We ran r2SCAN molecular dynamics on one impact of a neutral 50 eV Ar atom on Mo(110), with half a layer of O in threefold hollows (2×1) (incident at 30° from the normal, on a line that passes 0.18 Å from Mo at the top and 1.82 Å from O 1.1 Å above the top, slab at 0 K, depths below the host's highest atom, negative above it) (remark: one trajectory, not a mean) and found that its PE gain (t = 0.8 fs) is -0.03 eV, its PE gain (t = 5 fs) is -0.03 eV, its PE gain (t = 9.2 fs) is 0.06 eV, its PE gain (t = 13.4 fs) is 0.54 eV, its PE gain (t = 17.6 fs) is 2.97 eV and its PE gain (t = 22.8 fs) is 26.57 eV.
When the recoil ejection of SiCl from the surface of Si(100)-(2×1), with one Cl on each dimer atom (kick 25° from the outward normal at a random open azimuth to the group SiCl as a whole, which has 3 Si-Si bonds to the surface and whose Si lies 1.94 Å below the highest atom, 1.18 nm² cell at 0 K, one trajectory after a recoil of 9.442 eV) is calculated with r2SCAN molecular dynamics, the PE gain (t = 11.48 fs) is 1.24 eV, the PE gain (t = 24.11 fs) is 3.48 eV, the PE gain (t = 39.02 fs) is 5.48 eV, the PE gain (t = 58.67 fs) is 6.61 eV, the PE gain (t = 83.4 fs) is 6.87 eV and the PE gain (t = 111.89 fs) is 7.01 eV.